Computed values

ZrVN2 (Pmmm), +2.25% shear strain between [001] and [010] by PBE => theoretical band gap 0.00 eV
SnSi3 (P3m1) by PET-MAD-S 1.6 (machine-learned potential) (remark: without LO-TO splitting) => highest-frequency Γ mode without LO–TO splitting 468 cm^-1
Y5Pt2Bi (I4/mcm) by PBE => mean atomic volume 26.4 Å³/atom
OsFeNi6 (C2/m, #12), +3% biaxial strain in the (001) plane by PBE => theoretical band gap 0.00 eV